PBE+D3(BJ) gives PtSe4Zr (P2/m) (+3% axial strain along [100] at fixed cross-section) a mean nearest-neighbour (NN) spacing of 2.586 angstrom, a shortest Zr–X distance (X in the first shell) of 2.674 angstrom and a longest Zr–neighbour distance in the first coordination sphere of 2.690 angstrom.